bcc Ca
functional: PBEsol
remark: doubtful
unscreened plasma energy averaged over polarisation directions: 3.174 eV